{"compound": "SrMn2AsP", "space_group": "I4mm", "method": "DFT-r2SCAN", "elastic stiffness C11 [GPa]": 124, "elastic stiffness C12 [GPa]": 17.6, "elastic stiffness C13 [GPa]": 29.6, "elastic stiffness C33 [GPa]": 82.7, "elastic stiffness C44 [GPa]": 13.0, "elastic stiffness C66 [GPa]": 36.0}
{"compound": "Nb5Ru10ZnB4", "space_group": "P4/m", "method": "DFT-r2SCAN", "elastic stiffness C16 [GPa]": -4.0}
{"compound": "cubic Pd7Ag", "space_group": "#225", "method": "DFT-r2SCAN", "elastic stiffness C11 [GPa]": 210, "elastic stiffness C12 [GPa]": 150, "elastic stiffness C44 [GPa]": 81.2}
{"compound": "monoclinic PdPtZn", "space_group": "#6", "method": "DFT-r2SCAN", "elastic stiffness C44 [GPa]": 64.7, "elastic stiffness C55 [GPa]": 38.6, "elastic stiffness C66 [GPa]": 80.7, "elastic stiffness C15 [GPa]": -12.3, "elastic stiffness C25 [GPa]": 14.4, "elastic stiffness C35 [GPa]": -5.3}
{"compound": "triclinic Sr6YMn(BO3)6", "space_group": "#2", "method": "r2SCAN+U", "elastic stiffness C44 [GPa]": 55.4, "elastic stiffness C55 [GPa]": 45.1, "elastic stiffness C66 [GPa]": 54.1, "elastic stiffness C14 [GPa]": 6.2, "elastic stiffness C15 [GPa]": 3.8, "elastic stiffness C16 [GPa]": 11.7}
{"compound": "Zr3RhPt2ZnIn2", "space_group": "Amm2", "method": "DFT-r2SCAN", "elastic stiffness C11 [GPa]": 136, "elastic stiffness C12 [GPa]": 131, "elastic stiffness C13 [GPa]": 134, "elastic stiffness C22 [GPa]": 220, "elastic stiffness C23 [GPa]": 119, "elastic stiffness C33 [GPa]": 226}
{"compound": "hexagonal ZrRuC", "space_group": "#189", "method": "DFT-r2SCAN", "elastic stiffness C11 [GPa]": 431, "elastic stiffness C12 [GPa]": 166, "elastic stiffness C13 [GPa]": 184, "elastic stiffness C33 [GPa]": 410, "elastic stiffness C44 [GPa]": 141}
{"compound": "triclinic Zn3In2O6", "space_group": "#1", "method": "DFT-r2SCAN", "elastic stiffness C44 [GPa]": 46.3, "elastic stiffness C55 [GPa]": 44.7, "elastic stiffness C66 [GPa]": 45.1, "elastic stiffness C14 [GPa]": -0.1, "elastic stiffness C15 [GPa]": 5.6, "elastic stiffness C16 [GPa]": 0.1}